{"formula": "antipolar Pbca ZrO2 (100) slab in vacuum (6 cation layers)", "case": "indexed using lattice parameters 10.1, 5.3 and 5.1 Å, applied biaxial strain of -3%, nothing adsorbed", "xc": "HSE06 on r²SCAN+rVV10 geometries", "remark": "not checked against measurements; the k-mesh can miss a band edge", "electron affinity (from the bulk band edge, mean of both faces) [eV]": 3.21}
{"formula": "a free-standing (011) film of 8 cation layers cut from monoclinic (P21/c) HfO2", "case": "1×2 cell, bare", "xc": "one-shot HSE06 on r²SCAN+rVV10 orbitals and geometries", "remark": "not checked against measurements; the k-mesh can miss a band edge", "electron affinity (from the bulk band edge, mean of both faces) [eV]": 1.35}
{"formula": "polar o-phase (Pca21) Hf0.5Zr0.5O2 (110) film with 5 layers of metal ions and vacuum on both sides", "case": "polarization along the c axis, alternating Hf/Zr layers, bare surfaces", "xc": "one-shot HSE06 on r²SCAN+rVV10 orbitals and geometries", "remark": "not checked against measurements; the k-mesh can miss a band edge", "electron affinity (from the bulk band edge, face with the higher vacuum level) [eV]": 1.35, "electron affinity (from the bulk band edge, face with the lower vacuum level) [eV]": 1.08}